formula, case, functional, remark, nuclear quadrupole coupling constant C_Q of ⁷³Ge [MHz], ∫(ρ↑ − ρ↓) dV over the atom's Voronoi cell [electrons]
α-quartz GeO₂, "substitutional Y on the Ge site, charge +1, spin 1, about C1 symmetry, nucleus: Ge with 4 O at 1.72 to 1.81 Å, 4.04 Å from the atom with the most spin", PBEsol on HSE06 geometries, "a lower, rearranged state exists; the ground state is unsure", -22.3, -0.007